Simulation summary

- tetragonal SnCuO2 (space group P4mm, No. 99), two-dimensional structure, 4-layer: rev-vdW-DF2+U (remark: doubtful) DOS near E_F (about ±0.2 eV) 0.359 states/eV per atom
- orthorhombic W3Mo (space group Cmmm, No. 65): WC DOS near E_F (about ±0.2 eV) 0.489 states/eV per atom
- Si4Ge3Sn (space group P1), neutral Si vacancy (next to 1 Ge, 1 Si and 2 Sn), 32-atom cell: DFT-r2SCAN calculated ε(lowest unoccupied) − ε(highest occupied) 0.000 eV
- orthorhombic TiSnTe4 (space group Imma, No. 74): DFT-PBE DOS near E_F (about ±0.4 eV) 0.630 states/eV per atom
- hcp Fe (space group P63/mmc), (10-10) surface, 12.8 Å film: DFT-PBE (remark: doubtful) calculated E_gap 0.00 eV; vs lab value: bulk Fe (phase not stated): band gap = 0 eV (a metal, no gap)
- Cd2SSe (space group P4/mmm), (110) surface, 11.1 Å film: DFT-PBEsol surface energy γ 0.31 J/m²
- rhombohedral TiHfCN (space group R-3m, No. 166): optB88-vdW DOS near E_F (about ±0.4 eV) 0.309 states/eV per atom
- trigonal In3AsSb2 (space group P3m1, No. 156), neutral indium-site vacancy (next to 1 As and 3 Sb), 24-atom supercell, elemental reference states: PET-OMAD-S (machine-learned potential) E_f 2.37 eV
- trigonal Sr2PH (space group P3m1, No. 156), (11-20) slab, 6.6 Å thick film: DFT-PBE IP 3.16 eV
- monoclinic HfSSe (space group P2/m, No. 10), two-dimensional structure, 4-layer: HSE06@PBE calculated minimum direct energy gap 1.395 eV
- rhombohedral Ga5PAs4 (space group R3m, No. 160): DFT-PBEsol direction-averaged hole mass m_h (harmonic mean) 0.097 m0, isotropic shear modulus μ (Hill approximation) 45.02 GPa, isotropic Young's modulus in the Voigt–Reuss–Hill (VRH) scheme 111.9 GPa, elastic modulus C11 139.8 GPa, elastic modulus C12 42.51 GPa
- zinc-blende GaSb (space group F-43m), (110) surface, 17.6 Å film: DFT-PBE conduction band minimum below the vacuum level 4.09 eV; vs lab value: electron affinity = 4.06 eV (single crystal, (110) face, photoelectric threshold minus gap)
- trigonal zirconium(IV) molybdate (space group P-3m1, No. 164): PBE+D3(BJ) ΔE_f -2.38 eV atom⁻¹
- Li6ZnO4 (space group P42/nmc), neutral Zn-on-Li antisite (site 2 of 2), 44-atom cell, from the pure elements: DFT (LDA) (remark: doubtful: it includes the strain energy of another functional's geometry) E_f 3.28 eV
- monoclinic Mg2BeCd2Te5 (space group Cm, No. 8): DFT (LDA) calculated maximum gap around the Fermi energy 1.178 eV, calculated ε(lowest unoccupied) − ε(highest occupied) 1.178 eV
- tetragonal copper tetraiodomercurate, (101) slab, 16.7 Å thick film: DFT-PBE IP 5.25 eV